Calculations on the C–C complex (C_N–C_N) in Si2N2O (space group Cmc2_1, #36) (charge state +1, total spin 1/2, approximate point group C1) with r2SCAN on HSE06 geometries (remark: this charge is never the stable one) yield a net spin on all the C atoms of 0.85 electrons, a net spin on all the N atoms of 0.03 electrons, a net spin on all the O atoms of 0.09 electrons and a net spin on all the Si atoms of 0.04 electrons.
Calculations on a vacancy of C next to a vacancy of C in 3C-SiC (space group F-43m) (3C polytype, charge +1, spin 1/2, about Cs symmetry) with DD-PBE0 on HSE06 geometries yield a net spin on all the C atoms of 0.35 electrons and a net spin on all the Si atoms of 0.65 electrons.
Calculations on the C–N complex (C_O–N_O) in monoclinic HfO2 (space group P2_1/c, #14) (net charge 0, electron spin 1/2, host O sites with 4 bonds to Hf averaging 2.20 Å and 3 averaging 2.08 Å, symmetry close to C1) with r2SCAN on HSE06 geometries (remark: this charge is never the stable one) yield a net spin on all the C atoms of 0.59 electrons, a net spin on all the Hf atoms of 0.12 electrons, a net spin on all the N atoms of 0.15 electrons and a net spin on all the O atoms of 0.14 electrons.
With PBEsol on HSE06 geometries, we obtain for the C–H complex (C_Si–H_i) in Si-I (charge state 0, total spin 1/2, approximate point group C3v) a net spin on all the C atoms of 0.05 electrons, a net spin on all the H atoms of 0.10 electrons and a net spin on all the Si atoms of 0.85 electrons.
Calculations on the C–H complex (C_O–H_i) in α-quartz SiO2 (space group P3_221, #154) (charge state 0, total spin 1/2, approximate point group C1) with PBEsol on HSE06 geometries yield a net spin on all the C atoms of 0.75 electrons, a net spin on all the H atoms of 0.07 electrons, a net spin on all the O atoms of 0.14 electrons and a net spin on all the Si atoms of 0.05 electrons.
With PBEsol on HSE06 geometries, we obtain for the C–N complex (C_O–N_O) in beta-Ga2O3 (net charge 0, spin state S = 1/2, lattice sites: O (3 × Ga, d_avg = 1.87 Å) and O (3 × Ga, d_avg = 1.87 Å), symmetry ~Cs) (remark: this charge is never the stable one) a net spin on all the C atoms of 0.44 electrons, a net spin on all the Ga atoms of 0.20 electrons, a net spin on all the N atoms of 0.15 electrons and a net spin on all the O atoms of 0.21 electrons.
Calculations on C on N's site next to Ge on Si's site in beta-Si3N4 (space group P63/m) (charge 0, spin 1/2, on the N site with 3 Si at a mean 1.73 Å, about Cs symmetry) with PBEsol on HSE06 geometries yield a net spin on all the C atoms of 0.67 electrons, a net spin on all the Ge atoms of 0.01 electrons, a net spin on all the N atoms of 0.27 electrons and a net spin on all the Si atoms of 0.05 electrons.